Calculated properties

Cs2SiSe4 in #12
functional: r²SCAN+rVV10 and r²SCAN
strongest IR peak position: 501 cm-1
intensity of the strongest IR band: 315 km/mol
total IR intensity: 809 km/mol
highest LO frequency of the IR-active modes: 518 cm-1

6H-BaCrO3 in P63/mmc
functional: r²SCAN+U
E_form: -2.60 eV/atom